Calculated properties

According to r²SCAN, NaLaRuH6 in F-43m has a volumetric mass density of 4.61 g/cm³, an energy relative to competing phases of -121 meV per atom and a cohesive energy of 3.41 eV atom⁻¹.

According to SCAN, Ti2Ru3Ga2 in I4/mmm has a volumetric mass density of 9.09 g/cm³ and a DOS at the Fermi level of 0.06 per eV per atom.

At the GGA-PBEsol level, ZrAs in R3m shows a volumetric mass density of 6.95 g/cm³, an energy relative to competing phases of 35 meV per atom and a DOS at the Fermi level of 0.25 per eV per atom.

According to r²SCAN, CrB-type HfAl in Cmcm has a volumetric mass density of 9.11 g/cm³, an energy relative to competing phases of 20 meV per atom, a cohesive energy of 5.47 eV atom⁻¹ and a DOS at the Fermi level of 0.51 per eV per atom. In the lab, it shows a density of 8.97 g/cm³ (Bf type, powder, directly measured density).

At the HSEsol level, Pb15NiS32 in I4 shows a volumetric mass density of 6.34 g/cm³ and an energy relative to competing phases of 55 meV per atom.

At the r2SCAN+rVV10 level, magnesium carbonate in R32 shows a volumetric mass density of 2.92 g/cm³, an energy relative to competing phases of 58 meV per atom and a cohesive energy of 5.80 eV atom⁻¹. Experimentally, MgCO3 (R-3c) has a cohesive energy of 2707.7 kJ/mol, or 5.6127 eV per atom (298.15 K, atomisation enthalpy at 298 K). Experimentally, MgCO3 (magnesite, R-3c) has a density of 3.04 g/cm³ (synthetic).

According to GGA-PBEsol, NbSbO5 in Cc has a volumetric mass density of 5.91 g/cm³ and an energy relative to competing phases of -21 meV per atom.

At the r²SCAN level, CoOs3As8 in C2/m shows a volumetric mass density of 10.13 g/cm³, an energy relative to competing phases of 25 meV per atom, a cohesive energy of 4.57 eV atom⁻¹ and a DOS at the Fermi level of 0.01 per eV per atom.